{"compound": "Hf2TiRu", "space_group": "P4/mmm", "system": "(001)-plane biaxial strain: -0.75%", "method": "DFT (PBEsol)", "DOS within ~0.2 eV of E_F [states/eV per atom]": 1.270, "mean Fermi velocity ⟨v_F⟩ [10⁵ m/s]": 2.966, "strain energy [meV atom⁻¹]": 1.621, "direction-averaged in-plane stress σ_ip (positive for tension) [GPa]": -1.671}
{"compound": "LaMn2SiN", "space_group": "Cmcm", "method": "DFT (r2SCAN)", "maximum local spin moment [Bohr magnetons]": 3.470}
{"compound": "wurtz-stannite Ag2HgGeS4", "space_group": "Pmn21", "method": "DFT (r2SCAN)", "ΔH_f [eV atom⁻¹]": -0.30}
{"compound": "C34H22S4", "space_group": "C2/m", "method": "rVV10", "remark": "doubtful: the cell may not be fully relaxed", "m_e* [m0]": 1.78}
{"compound": "RbCsAg2Te2", "space_group": "P-3m1", "method": "DFT (PBEsol)", "ΔH_f [eV atom⁻¹]": -0.62}
{"compound": "NaHoS2", "space_group": "R-3m", "method": "DFT (PBEsol)", "remark": "not the ground state", "magnetization M [μB per atom]": 1.00}
{"compound": "tantalum diarsenide", "space_group": "C2/m", "method": "AM05", "remark": "doubtful: it includes the strain energy of another functional's geometry", "ΔH_f [eV atom⁻¹]": -0.51}
{"compound": "Zn4SeTe2S", "space_group": "Cm", "system": "uniaxial [001] strain of +1.6%, laterally clamped", "method": "optB88-vdW", "calculated band gap [eV]": 0.90}